At the MS-B86bl level, Ni₂Co₃Y (#191) (remark: doubtful: it includes the strain energy of another functional's geometry) shows a formation energy from the elements of -0.2 eV atom⁻¹.

According to OFR2, GaAlCu₃NiHf₂ (#156) (1 + 1 superlattice) (remark: doubtful: it includes the strain energy of another functional's geometry) has a formation energy from the elements of -0.4 eV atom⁻¹.

According to DFT-PBEsol, CdMgTeSe (#8) (4 + 4 superlattice) has a formation energy from the elements of -0.7 eV atom⁻¹.

According to MS-B86bl, CoNbSi (#216) has a formation energy from the elements of -0.6 eV atom⁻¹.

At the MACE-MPA-0 (machine-learned potential) level, Al₂ScLaO₆ (#123) (1 + 1 superlattice) shows a formation energy from the elements of -3.2 eV atom⁻¹.

At the SOGGA level, HfZrCdC (C2/m) (2 + 2 superlattice) (remark: doubtful: it includes the strain energy of another functional's geometry) shows a formation energy from the elements of -0.6 eV atom⁻¹.

At the MACE-MPA-0 (machine-learned potential) level, FeCrSi₂ (#225) shows a formation energy from the elements of -0.2 eV atom⁻¹.

At the mBEEF level, NiPd₄Fe₃ (#139) (remark: doubtful: it includes the strain energy of another functional's geometry) shows a formation energy from the elements of -0.2 eV atom⁻¹.

According to r2SCAN+D3(BJ)-ATM, GaHg₃Sr₄ (#25) has a formation energy from the elements of -0.5 eV atom⁻¹.

According to r2SCAN+rVV10, NiCoZrHf (#38) has a formation energy from the elements of -0.4 eV atom⁻¹.

At the DFT-PBEsol level, Sn₂GaZr (#139) shows a formation energy from the elements of -0.3 eV atom⁻¹.

According to PET-OMAD-S (machine-learned potential), Al₄IrCu (#59) (2 + 2 superlattice) has a formation energy from the elements of -0.4 eV atom⁻¹.